{"compound": "molybdenum triboride (MoB3)", "space_group": "R-3m", "system": "(01-15) slab", "method": "GGA-PBEsol", "WF [eV]": 4.26}
{"compound": "FeRh2Cd", "space_group": "P4/mmm", "system": "(102) slab", "method": "r²SCAN", "WF [eV]": 4.58}
{"compound": "ScTaC2", "space_group": "R-3m", "system": "(10-14) slab", "method": "r²SCAN+rVV10", "WF [eV]": 4.26}
{"compound": "MnAu4", "space_group": "I4/m", "system": "(231) slab", "method": "r²SCAN", "WF [eV]": 4.83}
{"compound": "Nb3Mo2Ru", "space_group": "Cmmm", "system": "(010) slab", "method": "r²SCAN", "WF [eV]": 4.34}
{"compound": "Ti3Ru4Si", "space_group": "R-3m", "system": "(10-17) slab", "method": "r²SCAN", "WF [eV]": 3.46}
{"compound": "NdMn2Si2", "space_group": "I4/mmm", "system": "(103) slab", "method": "r²SCAN", "WF [eV]": 3.74}
{"compound": "EuYIn", "space_group": "P63/mmc", "system": "(10-12) slab", "method": "r²SCAN", "WF [eV]": 3.15}
{"compound": "Ti8Si", "space_group": "I4/mmm", "system": "(001) slab", "method": "r²SCAN", "WF [eV]": 3.89}
{"compound": "ZrTiAl", "space_group": "P63/mmc", "system": "(11-20) slab", "method": "r²SCAN", "WF [eV]": 4.30}
{"compound": "Zr5AlSn3", "space_group": "P63/mcm", "system": "(11-20) slab", "method": "r²SCAN", "WF [eV]": 3.94}
{"compound": "CaMg4Au2", "space_group": "P42/mnm", "system": "(211) slab", "method": "r²SCAN", "WF [eV]": 3.63}
{"compound": "Bi2Se", "space_group": "P-3m1", "system": "(10-13) slab", "method": "r²SCAN+rVV10", "WF [eV]": 4.22}
{"compound": "Ca2RhZn6", "space_group": "R-3m", "system": "(0001) surface", "method": "r²SCAN", "WF [eV]": 2.66}
{"compound": "LaPdSn", "space_group": "Pnma", "system": "(101) surface", "method": "r²SCAN+rVV10", "WF [eV]": 2.87}
{"compound": "Y2ZrCo2", "space_group": "Immm", "system": "(001) slab", "method": "r²SCAN", "WF [eV]": 2.50}
{"compound": "ZrNiGe2", "space_group": "P4/nmm", "system": "(113) slab", "method": "r²SCAN", "WF [eV]": 4.11}
{"compound": "Y2GeAs", "space_group": "Cmcm", "system": "(101) slab", "method": "r²SCAN+rVV10", "WF [eV]": 3.66}
{"compound": "Sc2CoIr5B2", "space_group": "P4/mbm", "system": "(311) slab, no spin", "method": "r²SCAN", "WF [eV]": 4.48}
{"compound": "Ti2Ta4Nb5", "space_group": "P-1", "system": "(01-1) slab", "method": "r²SCAN", "WF [eV]": 3.88}
{"compound": "antiperovskite Sc3PbB", "system": "(310) slab", "method": "r²SCAN+rVV10", "WF [eV]": 3.37}
{"compound": "ordered Ta2.5Nb0.5C2", "space_group": "C2/m", "system": "(001) slab", "method": "r²SCAN", "WF [eV]": 3.50}
{"compound": "Zr2CuGe4", "space_group": "Cmcm", "system": "(010) slab", "method": "r²SCAN", "WF [eV]": 4.22}
{"compound": "Ho2NiIn", "space_group": "Cmcm", "system": "(170) slab, no spin", "method": "r²SCAN", "WF [eV]": 3.59}